DFT results

4H-SiC, Be at the C position (Be_C), 4H polytype, charge +4, on the C site with 4 Si at 1.89 Å, atom: Be with 3 C at 1.83 Å and 6 Si at 2.31 to 2.39 Å, part of the defect by r²SCAN ΔSCF (remark: such values missed their lab check, which had only other elements) → core-level Be 1s binding-energy shift (relative to Be on Si's site at charge -2) 4.94 eV
surface reaction CH3CH(CH3)OH* → CH3CH(CH3)O* + H* over Rh(111) in the presence of 1.9 adsorbed acac groups per nm², 1.57 nm² cell, acac: acetylacetonate by RPBE//rev-vdW-DF2 (remark: the barrier may be too high, as the path starts above the reactants' lowest state; any barrier to entering the layer is left out) → energy of the transition state relative to the gas-phase reactant 1.50 eV
BN (space group F-43m), O on N's site next to a vacancy of N, charge +1, spin 1/2, about Cs symmetry, nucleus: B with 3 N at 1.51 to 1.52 Å, 2.49 Å from the atom with the most spin, mean of 2 alike by PBEsol on HSE06 geometries (remark: this charge is never the stable one) → isotropic ¹¹B hyperfine coupling a 31.3 MHz, axial ¹¹B hyperfine coupling b (A∥ = a + 2b) 7.20 MHz, quadrupole coupling eQVzz/h of ¹¹B 2.42 MHz, net spin on the atom (in its Voronoi cell) 0.101 electrons
bare m-HfO2(001) surface, O atom (bonded to H and O; donating an H bond to O) of intact adsorbed H2O2, coverage 0.95 per nm² by HSE06 ΔSCF on r²SCAN+rVV10 geometries (remark: not checked against measurements; the surface is metastable, as it has a lower form; at best metastable, as a reacted form is lower; a bond of the surface opens; less sure, as electrons probably drifted into a level that the hole pulls down) → core-level O 1s binding-energy shift (relative to O bonded to H and O in gaseous H2O2) -1.36 eV
W/o-Hf0.5Zr0.5O2/W stack in short circuit ((001)-oriented Pca2_1 film, (110)-oriented metal), 8 cation planes thick, ordered alloy, bcc W strained to fit the film, abrupt single-domain model, polarization counted from cubic fluorite, with 1/2 O removed and 1/2 N added for each outermost cation at its top interface, at the bottom electrode by RPBE on r²SCAN+rVV10 geometries (remark: the same calculation in r2SCAN+rVV10 missed its lab check; includes any change in the interface's bonding) → change in the electron barrier on polarization switching (pointing away from the electrode minus toward it) -0.52 eV
cubic C (space group Fd-3m), Be–As defect pair (Be_C–As_C), in its lowest form at each charge by HSE → transition level above valence band (0/-1) 2.14 eV, pressure coefficient of the transition level's height above the valence band (0/-1) 7 meV/GPa, pressure coefficient of the transition level's depth below the conduction band (0/-1) -1 meV/GPa
bond-breaking step H2O* → OH* + hydrogen adatom on ruthenium (10-15) with a preadsorbed C2H5 density of 5.9 nm⁻², 1.35 nm² cell by rev-vdW-DF2 (remark: this method missed its lab check on clean surfaces' barriers; the layer rearranges into a lower form than its reference; the layer has a lower arrangement that the search missed; the search may have missed a lower arrangement of the layer) → reverse activation barrier from the separately adsorbed products 1.26 eV
trigonal Ta2C (space group P-3m1), Cd diffusion by exchange with a vacancy, on Ta's site, paired with a vacancy of Ta by RPBE on r²SCAN geometries (remark: not checked against measurements) → solute-vacancy binding energy (positive if they attract) 1.15 eV
antipolar o-ZrO2 (Pbca) with uncompensated V_O on 1.56% of O sites, clamped to the polar phase's (111) plane at +2% biaxial strain, in its own lowest orientation, Zr32O63 cell by GGA-PBEsol (remark: not checked against measurements) → energy relative to the polar Pca21 film -3.2 meV per formula unit
non-crystalline In–Ga–Zn oxide with [In]:[Ga]:[Zn] = 3:2:1, Ga atom (bonded to 5 O; to 4 O without the defect; 2.67 Å from the defect) at an O vacancy (charge +2; the missing O was bonded to 1 In, 2 Ga and 1 Zn; nearest metals In at 2.3 Å, Zn at 2.4 Å, Ga at 2.6 Å, Ga at 2.7 Å and Ga at 3.1 Å) by HSE06 on r²SCAN geometries (remark: such values missed their lab check; a learned potential made the glass) → quadrupole coupling C_Q of ⁷¹Ga 21.2 MHz
non-crystalline In–Ga–Zn oxide with [In]:[Ga]:[Zn] = 1:3:2, O atom (bonded to 1 In, 2 Ga and 1 Zn; 3.41 Å from the defect) at interstitial H (charge +1; as a hydroxyl; nearest metals Ga at 2.4 Å, Zn at 2.6 Å, Ga at 2.7 Å, Ga at 2.9 Å and Zn at 3.0 Å) by r²SCAN (remark: such values missed their lab check; a learned potential made the glass) → quadrupole coupling C_Q of ¹⁷O 3.03 MHz, field-gradient asymmetry η 0.88
β-Ga2O3 (space group C2/m), S–Be defect pair (S_O–Be_Ga), charge +1, at a 4-fold site of Ga and a 3-fold site of O, C1 symmetry, atom: the defect's S, with 1 O, 1 Be and 2 Ga as neighbours by r²SCAN → single-atom (Einstein) wavenumber (stiffest axis, with all other atoms held) 437 cm-1, single-atom (Einstein) wavenumber (middle axis, with all other atoms held) 376 cm-1, single-atom (Einstein) wavenumber (softest axis, with all other atoms held) 299 cm-1